DFT results

At the HSE06 level, the (10-10) surface of FeMg2BaH8 in P-3m1 (3.9 Å film) shows a calculated band gap of 3.51 eV.